First-principles data

Within HSE06+BSE, InNbO4 [P2/c] is found to have a binding energy of the first direct exciton of 0.550 eV, a spectral position of the lowest-energy bright exciton of 4.546 eV and a refractive index at λ = 589 nm from the Bethe–Salpeter equation of 2.303.

tetragonal barium molybdate(VI) (+3% [100] uniaxial strain, lateral dimensions fixed) was studied in HSE06+BSE, where its binding energy of the first direct exciton equals 2.083 eV, its spectral position of the lowest-energy bright exciton equals 3.916 eV and its refractive index at λ = 589 nm from the Bethe–Salpeter equation equals 1.925.

HgAlBr4 [P-1] was studied in G0W0+BSE, where its binding energy of the first direct exciton equals 0.783 eV, its spectral position of the lowest-energy bright exciton equals 3.621 eV and its refractive index at λ = 589 nm from the Bethe–Salpeter equation equals 2.036.

Within HSE06+BSE, K2NaLaF6 [No. 127] (remark: doubtful) is found to have a binding energy of the first direct exciton of 2.309 eV and a refractive index at λ = 589 nm from the Bethe–Salpeter equation of 1.463.